DFT results

- MgNi2P (Pnma): revPBE near-Fermi-level density of states (DOS, window half-width ≈ 0.4 eV) 0.386 states/eV per atom
- LiMgAs (F-43m), +0.75% uniaxial strain along [001]: HSE06@PBE calculated band gap E_g 2.0 eV
- Cd3Be3S5Se (P3m1): PBEsol+D3 calculated minimum direct energy gap 1.527 eV
- La2Ru3Fe3Si4 (P2/m), -1% uniaxial strain along [010]: PBEsol longest La–neighbour distance in the first coordination sphere 3.594 Å, average transverse strain 0.390 %
- W2TaSi6 (C2/m): PET-OMat-S (machine-learned potential) cell volume per atom 14 Å^3/atom
- Ti2Re2S7Se (P3m1): PBE+D3(BJ) enthalpy of formation -0.8 eV atom⁻¹
- Mg2SSe (P-4m2): r²SCAN+D3(BJ) cell volume per atom 24 Å^3/atom
- InGaPSb (R3m), -1.5% biaxial strain in the (0001) plane: PET-OMAD-S (machine-learned potential) cell volume per atom 26 Å^3/atom
- BiOCl (Pnma): LDA enthalpy of formation -1.6 eV atom⁻¹ [measured: BiOCl (tetragonal, P4/nmm): formation enthalpy = -366.9 kJ/mol (298 K)]
- SnPb2S3 (Immm): LAK calculated band gap E_g 0.7 eV
- WNbS2Se2 (P3m1): LDA (remark: doubtful: it includes the strain energy of another functional's geometry) enthalpy of formation -0.9 eV atom⁻¹
- TaMo5N6 (C2/m): PBEsol length of lattice vector a 12.37 Å, unit-cell parameter b 2.845 Å, lattice parameter c 7.519 Å, calculated density 10.37 g/cc, average nearest-neighbor distance 2.156 Å, conventional unit-cell parameter β 115.6 deg